First-principles data

crystal & functional & remark & distance to the nearest Ir atom (at its lowest site) [Å] & height above the clean surface's outermost atom (at its lowest site) [Å] & Bader charge (at its lowest site) [e] & magnitude of its Hirshfeld spin moment (at its lowest site) [μB] & energy in the hcp hollow less that in the fcc hollow [eV] \\
\hline
Ag/Ir(111) (single adatom, 3% biaxial tensile strain) & r²SCAN+rVV10 & the program warned about an electronic state & 2.72 & 2.16 & 0.23 & 0.00 & 0.039 \\